With r²SCAN with HSE06's shift, we obtain for glassy HfLuON (22.7 at.% Hf, 18.6 at.% Lu, 29.3 at.% O and 29.3 at.% N) (remark: a learned potential made the glass) a calculated Tauc-plot optical bandgap of 3.03 eV and a refractive index at 633 nm of 2.405. Calculations on amorphous Sb26Ge18S47Te9 with r²SCAN (remark: a learned potential made the glass) yield a static relative permittivity ε_r of 16.9. Calculations on a-Si0.495Al0.405Ta0.1Ox with r²SCAN (remark: a learned potential made the glass) yield a formation energy of -2.98 eV/atom. With r²SCAN, we obtain for a-Si0.58B0.32P0.1Ox (remark: a learned potential made the glass) a static relative permittivity ε_r of 3.69. Calculations on amorphous zinc indium oxide (In/(Zn+In) = 0.28) with r²SCAN with HSE06's shift (remark: a learned potential made the glass) yield a refractive index at 633 nm of 2.167. Calculations on a-Si0.5B0.22K0.2P0.08Ox with r²SCAN (remark: a learned potential made the glass) yield a static relative permittivity ε_r of 4.56. Calculations on amorphous Fe0.77B0.15Cu0.08 alloy with r²SCAN (remark: a learned potential made the glass) yield a dens. of 7.498 g cm⁻³, an average CN of 12.2, an average bond distance of 2.498 angstrom and a formation energy of 0.0914 eV/atom. Calculations on a-La0.61Hf0.39Ox with r²SCAN+rVV10 (remark: a learned potential made the glass) yield a dens. of 7.340 g cm⁻³, a modulus of elasticity of 100 GPa, an average cation coordination number of 6.49, an average bond distance of 2.341 angstrom and a formation energy of -3.75 eV/atom. Calculations on amorphous silicon yttrium oxynitride (Si0.69Y0.31O0.634N0.807) with r²SCAN with HSE06's shift (remark: a learned potential made the glass) yield a calculated Tauc-plot optical bandgap of 4.30 eV and a refractive index at 633 nm of 1.980. With r²SCAN, we obtain for a-Zr0.6La0.4Ox (remark: a learned potential made the glass) a static relative permittivity ε_r of 24.8. Calculations on amorphous hafnium silicon oxide (Si/(Hf+Si) = 0.05) with r²SCAN+rVV10 (remark: a learned potential made the glass) yield a dens. of 9.012 g cm⁻³, a modulus of elasticity of 130 GPa, an average cation coordination number of 6.21, an average bond distance of 2.085 angstrom and a formation energy of -3.67 eV/atom. With r²SCAN with HSE06's shift, we obtain for amorphous Si95B5 oxynitride with 95% N (remark: a learned potential made the glass) a calculated Tauc-plot optical bandgap of 4.51 eV and a refractive index at 633 nm of 2.013. Calculations on a-Te0.56Se0.36Ga0.08 with r²SCAN+rVV10 (remark: a learned potential made the glass) yield a dens. of 5.258 g cm⁻³, a modulus of elasticity of 18.1 GPa, an average CN of 2.36, an average bond distance of 2.634 angstrom and a formation energy of -0.0254 eV/atom. Calculations on amorphous arsenic-antimony-selenium (20 at.% As, 20 at.% Sb and 60 at.% Se) with r²SCAN+D3 (remark: a learned potential made the glass) yield a calculated bandgap energy with band tails omitted of 1.58 eV. With r²SCAN, we obtain for amorphous silicon oxynitride (SiO1.581N0.279) (remark: a learned potential made the glass) a static relative permittivity ε_r of 4.49. With a learned potential, we obtain for a-Y0.36Si0.28Al0.22Ta0.14Ox a dens. of 4.477 g cm⁻³, an atomic number density ρ_0 of 75.21 atoms/nm³ and an average cation coordination number of 5.311. Calculations on amorphous Ge19Te43S38 with r²SCAN with HSE06's shift (remark: a learned potential made the glass) yield a refractive index at 1550 nm of 3.280. Calculations on amorphous Al48Si30B22 oxynitride with 29% N with r²SCAN+rVV10 (remark: a learned potential made the glass) yield a dens. of 2.803 g cm⁻³, a modulus of elasticity of 137 GPa, an average cation coordination number of 3.91, an average bond distance of 1.708 angstrom and a formation energy of -2.38 eV/atom. Calculations on a-Se0.9As0.05S0.05 with r²SCAN with HSE06's shift (remark: a learned potential made the glass) yield a refractive index at 1550 nm of 2.675. Calculations on amorphous silicon tantalum titanium oxynitride (Si0.45Ta0.45Ti0.1O1.255N0.647) with r²SCAN (remark: a learned potential made the glass) yield a formation energy of -2.222 eV/atom. With r²SCAN, we obtain for a-Zr0.51Ti0.32La0.17Ox (remark: a learned potential made the glass) a static relative permittivity ε_r of 25.1. With r²SCAN with HSE06's shift, we obtain for a-Se0.5Te0.26Ge0.24 (remark: a learned potential made the glass; this method failed a lab check: Tauc gap, between like materials) a calculated Tauc-plot optical bandgap of 1.26 eV. With HSE, we obtain for a-Se0.515As0.24Sb0.13Ge0.115 (remark: a learned potential made the glass) a calculated bandgap energy with band tails omitted of 2.05 eV. Calculations on a-Zn0.64W0.2In0.16Ox with r²SCAN with HSE06's shift (remark: a learned potential made the glass) yield a refractive index at 633 nm of 2.012. With r²SCAN+rVV10, we obtain for amorphous Sb30Ge20In20Se30 (remark: a learned potential made the glass) a dens. of 5.674 g cm⁻³, a modulus of elasticity of 35.9 GPa, an average CN of 3.41, an average bond distance of 2.724 angstrom and a formation energy of -0.151 eV/atom. With r²SCAN with HSE06's shift, we obtain for amorphous Sn15Te78Se7 (remark: a learned potential made the glass; this method failed a lab check: Tauc gap, between like materials) a calculated Tauc-plot optical bandgap of 0.297 eV. Calculations on a-Si0.51B0.42Li0.07Ox with r²SCAN+rVV10 (remark: a learned potential made the glass) yield a dens. of 2.088 g cm⁻³, a modulus of elasticity of 46.6 GPa, an average cation coordination number of 3.58, an average bond distance of 1.557 angstrom and a formation energy of -2.77 eV/atom. With r²SCAN, we obtain for a-Al0.44La0.36Si0.2Ox (remark: a learned potential made the glass) a formation energy of -3.331 eV/atom. With r²SCAN, we obtain for amorphous Ge20Si10Se40Te30 (remark: a learned potential made the glass) a static relative permittivity ε_r of 11.5. Calculations on amorphous Si oxynitride with 90% N with r²SCAN+rVV10 (remark: a learned potential made the glass) yield a dens. of 3.008 g cm⁻³, a modulus of elasticity of 249 GPa, an average cation coordination number of 4.02, an average bond distance of 1.733 angstrom and a formation energy of -1.22 eV/atom. With r²SCAN, we obtain for a-Si0.69P0.17Ca0.14Ox (remark: a learned potential made the glass) a static relative permittivity ε_r of 5.22. With r²SCAN+rVV10, we obtain for a-Ta0.58Bi0.34Si0.08Ox (remark: a learned potential made the glass) a dens. of 7.655 g cm⁻³, a modulus of elasticity of 73.4 GPa, an average cation coordination number of 5.52, an average bond distance of 2.067 angstrom and a formation energy of -2.59 eV/atom.